Simulation summary

When perovskite SrZrO3 with 1 Y for Zr and 1 interstitial H in 8 formula units (lowest arrangement found, stress-free, space group P1, pseudocubic axes a ≤ b ≤ c) is calculated with PBEsol on r²SCAN+rVV10 geometries (remark: not checked against measurements), the average a-axis dynamical effective charge of strontium is 2.41 e, the mean Sr BEC along b is 2.54 e, the mean Sr Born charge Z* parallel to the c axis is 2.51 e, the average a-axis dynamical effective charge of zirconium is 5.86 e, the mean Zr BEC along b is 5.65 e and the mean Zr Born charge Z* parallel to the c axis is 5.82 e.